Calculated properties

Compound & Symmetry & System & Method & Remark & Surface energy [J m⁻²] & lab value \\
\hline
(100) NaCaClBr$_{2}$ surface & Cmcm & 8.2 Å thick film & r²SCAN & - & 0.40 & - \\
(110) TaV$_{2}$W$_{3}$ surface & P4/mmm & 8.8 Å thick film & SevenNet-l3i5 (machine-learned potential) & - & 3.14 & - \\
(100) Fe$_{2}$PdNi surface & I4/mmm & 7.2 Å thick film & MACE-MPA-0 (machine-learned potential) & - & 2.00 & - \\
(101) TlAlPo$_{2}$ surface & I4/mcm & 10.7 Å thick film & PBEsol & - & 0.38 & - \\
(010) Zr$_{6}$C$_{2}$O surface & Pnnm & 11.3 Å thick film & SCAN+rVV10 & doubtful: it includes the strain energy of another functional's geometry & 2.46 & - \\
(101) Sr$_{2}$Cu surface & I4/mcm & 10.3 Å thick film & r²SCAN & doubtful: the cells may differ in a second way, such as a distortion that only some of them made, so their differences needn't come from the stated change & 0.39 & - \\
(100) Au$_{6}$Sn$_{3}$Bi surface & Cmc2$_{1}$ & 9.3 Å thick film & HSE06 & doubtful: it includes the strain energy of another functional's geometry & 0.39 & - \\
V (vanadium) & Im-3m & (001) face, 5.9 Å thick film & LDA & doubtful: it includes the strain energy of another functional's geometry & 3.06 & V (bcc, Im-3m): mean surface energy = 2.5 J/m² \\
CeCu2Si2 & I4/mmm & (100) surface, 6.0 Å film & HISS & doubtful: it includes the strain energy of another functional's geometry & 1.85 & - \\
(110) Ag$_{4}$CuIn surface & P4/mmm & 4.2 Å thick film & optPBE-vdW & doubtful: it includes the strain energy of another functional's geometry & 0.84 & - \\
(010) SrPdNiGa$_{5}$ surface & Imm2 & 17.8 Å thick film & HSE06 & doubtful: it includes the strain energy of another functional's geometry & 1.12 & - \\
(110) Zr$_{2}$Pt$_{2}$GaSb surface & I-42d & 8.8 Å thick film & HSE06 & doubtful: it includes the strain energy of another functional's geometry & 1.87 & - \\
(10-10) CoCuSn$_{2}$ surface & P-3m1 & 3.4 Å thick film & r²SCAN & - & 0.92 & - \\
(100) Mn$_{2}$ZrGe$_{2}$ surface & I4/mmm & 3.8 Å thick film & HSE06 & doubtful: it includes the strain energy of another functional's geometry & 1.18 & - \\
(100) Sr$_{2}$Pd$_{4}$As$_{3}$ surface & I-4m2 & 8.5 Å thick film & SCAN+rVV10 & doubtful: it includes the strain energy of another functional's geometry & 1.23 & - \\
(001) scheelite-type scandium vanadate surface & I4$_{1}$/a & 13.2 Å thick film & r²SCAN & - & 0.70 & - \\
(110) Y$_{2}$NiIn surface & P4/mmm & 4.8 Å thick film & LDA & doubtful: it includes the strain energy of another functional's geometry & 1.05 & - \\
(100) Ir$_{3}$RhAl$_{4}$ surface & I4/mmm & 10.6 Å thick film & HSE12 & doubtful: it includes the strain energy of another functional's geometry & 2.21 & - \\
(110) AgCu$_{5}$ surface & P4/mmm & 3.7 Å thick film & LDA & doubtful: it includes the strain energy of another functional's geometry & 2.11 & - \\
CaHgSn & P63mc & (10-10) surface, 12.5 Å film & r²SCAN & - & 0.97 & - \\
(010) MgZn$_{3}$SeTe$_{3}$ surface & Cm & 10.7 Å thick film & HSE06 & - & 0.24 & - \\
(10-11) Co$_{2}$Sb$_{3}$ surface & R-3c & 10.5 Å thick film & r2SCAN+rVV10 & - & 1.45 & - \\
AgInZrTe3 & P21/m & (010) surface, 4.1 Å film & LDA & doubtful: it includes the strain energy of another functional's geometry & 0.41 & - \\
(100) MgZnO$_{2}$ surface & Pmma & 6.4 Å thick film & r²SCAN & - & 0.96 & - \\
La5PSb4 & I4/mmm & (001) surface, 15.9 Å film & PET-MAD-S 1.6 (machine-learned potential) & - & 0.53 & - \\
(110) NbRh$_{2}$Al surface & P4/mmm & 4.1 Å thick film & r²SCAN & - & 2.45 & - \\
(110) Cs$_{2}$KIrH$_{6}$ surface & Fm-3m & 9.3 Å thick film & r²SCAN & - & 0.37 & - \\
(10-10) MnCo surface & P-3m1 & 4.2 Å thick film & PET-OMat-S (machine-learned potential) & - & 2.56 & - \\
(100) VPd$_{2}$ surface & Immm & 4.0 Å thick film & MEAM (force field) & - & 2.17 & - \\
(110) V$_{2}$MoMn surface & F-43m & 6.2 Å thick film & HSE06 & doubtful: it includes the strain energy of another functional's geometry & 3.32 & - \\
(100) Hf$_{4}$ZrC$_{2}$N$_{3}$ surface & C2/m & 4.7 Å thick film & r²SCAN & - & 3.07 & - \\
(111) Rb$_{2}$TaCl$_{6}$ surface & Fm-3m & 11.5 Å thick film & PET-MAD-S 1.6 (machine-learned potential) & - & 0.09 & - \\